Calculated properties

Calculations on TaNb2WCo8 (space group P3m1) with MACE-MPA-0 (machine-learned potential) yield a bulk modulus of 224 GPa.

Calculations on ZrHfSnSe6 (space group P3m1) with r2SCAN+rVV10 yield a bulk modulus of 34 GPa.

With MACE-MPA-0+D3(BJ) (machine-learned potential), we obtain for SrNiH6 (space group R-3m) a bulk modulus of 46 GPa.

With PET-MAD-S 1.6 (machine-learned potential), we obtain for HfPd9Si2 (space group P4/mmm) a bulk modulus of 172 GPa.

Calculations on Y4LuSb5 (space group I4/m) with MACE-MPA-0 (machine-learned potential) yield a bulk modulus of 59 GPa.

With BEEF-vdW, we obtain for Mn3Ir (space group Pm-3m) (remark: doubtful: the cell is unstable against strain in DFT) a bulk modulus of 250 GPa.

Calculations on LiIn7 (space group Fm-3m) with SevenNet-l3i5 (machine-learned potential) yield a bulk modulus of 32 GPa.

Calculations on Nb3TaRu4 (space group P4/mmm) with r2SCAN meta-GGA yield a bulk modulus of 242 GPa.

With PET-MAD-S 1.6 (machine-learned potential), we obtain for SrAg4 (space group I4/mmm) a bulk modulus of 56 GPa.

Calculations on MoZr2TiN2 (space group Amm2) with PET-OMat-S (machine-learned potential) yield a bulk modulus of 198 GPa.

With DFT (PBEsol), we obtain for Nb3Mo3SiGe (space group R3) a bulk modulus of 228 GPa.

Calculations on Co5GaAl4 (space group P4/mmm) with PET-OMat-S (machine-learned potential) yield a bulk modulus of 175 GPa.

With HSE06 hybrid DFT, we obtain for MnAl2HfO6 (space group R3) (remark: not the ground state) a bulk modulus of 189 GPa.

Calculations on Ag2TiSe3 (space group Cmc2_1) with MACE-MPA-0 (machine-learned potential) yield a bulk modulus of 34 GPa.

With DFT (PBEsol), we obtain for VSn (space group P2_13) a bulk modulus of 135 GPa.

With PET-OMat-S (machine-learned potential), we obtain for Zr2Ti2Zn (space group Cmmm) a bulk modulus of 90 GPa.

Calculations on Nb2Co3Ir (space group R-3m) with PET-OMat-S (machine-learned potential) yield a bulk modulus of 230 GPa.

Calculations on Fe3GeTe2 (space group P6_3/mmc) with r2SCAN+rVV10 yield a bulk modulus of 49 GPa.

Calculations on Pt4AuCu5 (space group P4/mmm) with PET-OMat-S (machine-learned potential) yield a bulk modulus of 176 GPa.

With PET-OMAD-S (machine-learned potential), we obtain for MgLa2Li3Al4 (space group P-4m2) (using the MgLa2Zn3Al4 cell parameters) a bulk modulus of 54 GPa.

With rVV10, we obtain for PbH3BrClF (space group Pnma) a bulk modulus of 8 GPa.

Calculations on InB2 (space group P6/mmm) with WC yield a bulk modulus of 118 GPa.

With PET-OMAD-S (machine-learned potential), we obtain for Au2AgSn4 (space group R-3m) a bulk modulus of 73 GPa.

With Stillinger-Weber (force field), we obtain for CdHg4Se5 (space group I-4) a bulk modulus of 52 GPa.

With r2SCAN meta-GGA, we obtain for Na2TiN2 (space group P-3m1) a bulk modulus of 45 GPa.

Calculations on MgLi2GeS4 (space group I-42m) with MACE-MPA-0 (machine-learned potential) yield a bulk modulus of 39 GPa.

With SevenNet-0 (machine-learned potential), we obtain for KCaNb2O6 (space group Cmmm) a bulk modulus of 153 GPa.

Calculations on Sc2AsS (space group R-3m) with MACE-MPA-0 (machine-learned potential) yield a bulk modulus of 85 GPa.

Calculations on Ca2Pd2Ag (space group C2/c) with DFT (PBEsol) yield a bulk modulus of 66 GPa.

Calculations on Cd2GaBiO6 (space group R3) (using the Mg2GaBiO6 cell parameters) with DFT (PBEsol) yield a bulk modulus of 246 GPa.

With PET-OMat-S (machine-learned potential), we obtain for Sc3Ni2Hg (space group P4/mmm) a bulk modulus of 93 GPa.

Calculations on Cu2PbSeS2 (space group Cc) with DFT (PBEsol) yield a bulk modulus of 67 GPa.